HSE06 (our DFT code) run on O2 on Pt(111) precovered with 3/4 ML O under +2% strain finished: O2 dissociation barrier = 2.34 eV, dissociative chemisorption energy ΔE_diss of O2 = 0.75 eV, electron work function prior to the arrival of O2 = 6.67 eV
BEEF-vdW (Quantum ESPRESSO, free layers: 2, k points: 12, layers: 4) run on O2 on 1/4 ML O/Pd(111) finished: O2 dissociation barrier = 0.87 eV, dissociative chemisorption energy ΔE_diss of O2 = -0.62 eV, electron work function prior to the arrival of O2 = 6.06 eV
r2SCAN (VASP) run on O2 on 1/4 ML O/Os(0001) finished: O2 dissociation barrier = 0.00 eV, dissociative chemisorption energy ΔE_diss of O2 = -4.00 eV, electron work function prior to the arrival of O2 = 5.22 eV
HSE06 (VASP, layers: 4) run on O2 on a monolayer of Mo on W(110), with oxygen at 1/4 ML finished: O2 dissociation barrier = 0.11 eV, dissociative chemisorption energy ΔE_diss of O2 = -7.34 eV, electron work function prior to the arrival of O2 = 4.67 eV
BEEF-vdW (VASP, free layers: 2, layers: 6) run on O2 on 1 ML Rh/Ru(0001) at an oxygen coverage of 1/4 ML finished: O2 dissociation barrier = 0.00 eV, dissociative chemisorption energy ΔE_diss of O2 = -1.99 eV, electron work function prior to the arrival of O2 = 5.79 eV
the mean of r2SCAN and BEEF-vdW run on O2 on the ruthenium (0001) surface at an oxygen coverage of 3/8 monolayer (oxygen placed away from the pair) finished: O2 dissociation barrier = 0.00 eV, dissociative chemisorption energy ΔE_diss of O2 = -4.03 eV, electron work function prior to the arrival of O2 = 5.73 eV
BEEF-vdW (Quantum ESPRESSO, free layers: 3, k points: 12, layers: 6) run on O2 on an initially clean vanadium (110) face finished: O2 dissociation barrier = 0.00 eV, dissociative chemisorption energy ΔE_diss of O2 = -9.91 eV, electron work function prior to the arrival of O2 = 4.89 eV
HSE06 (VASP) run on O2 on Nb(110), with oxygen at 3/8 ML, away from the pair finished: O2 dissociation barrier = 0.03 eV, dissociative chemisorption energy ΔE_diss of O2 = -9.71 eV, electron work function prior to the arrival of O2 = 4.52 eV
r2SCAN (our DFT code, free layers: 2, k points: 12, layers: 4) run on O2 on Mo(110) with 3/8 ML of preadsorbed O next to the pair finished: O2 dissociation barrier = 0.00 eV, dissociative chemisorption energy ΔE_diss of O2 = -7.58 eV, electron work function prior to the arrival of O2 = 4.91 eV
BEEF-vdW (Quantum ESPRESSO, free layers: 2, k points: 12, layers: 4) run on O2 on an adsorbate-free rhodium monolayer supported on the iridium (111) surface finished: O2 dissociation barrier = 0.00 eV, dissociative chemisorption energy ΔE_diss of O2 = -3.51 eV
BEEF-vdW (VASP) run on O2 on the rhodium (111) surface at an oxygen coverage of 3/8 monolayer (oxygen placed away from the pair) finished: O2 dissociation barrier = 0.00 eV, dissociative chemisorption energy ΔE_diss of O2 = -1.89 eV, electron work function prior to the arrival of O2 = 6.29 eV
the mean of r2SCAN and BEEF-vdW run on O2 on 1/4 ML O/Ta(110) finished: O2 dissociation barrier = 0.00 eV, dissociative chemisorption energy ΔE_diss of O2 = -9.34 eV, electron work function prior to the arrival of O2 = 4.60 eV
BEEF-vdW (Quantum ESPRESSO, free layers: 2, k points: 12, layers: 4) run on O2 on 1 ML Pd/Ru(0001) at an oxygen coverage of 1/4 ML finished: O2 dissociation barrier = 1.07 eV, dissociative chemisorption energy ΔE_diss of O2 = 0.47 eV, electron work function prior to the arrival of O2 = 6.27 eV
BEEF-vdW (Quantum ESPRESSO, free layers: 2, k points: 12, layers: 4) run on O2 on 1 ML Rh/Pt(111) at an oxygen coverage of 3/4 ML finished: O2 dissociation barrier = 0.60 eV, dissociative chemisorption energy ΔE_diss of O2 = -2.61 eV, electron work function prior to the arrival of O2 = 6.77 eV
the mean of r2SCAN and BEEF-vdW run on O2 on Ni(111), with oxygen at 3/8 ML, away from the pair finished: O2 dissociation barrier = 0.00 eV, dissociative chemisorption energy ΔE_diss of O2 = -1.70 eV, electron work function prior to the arrival of O2 = 6.41 eV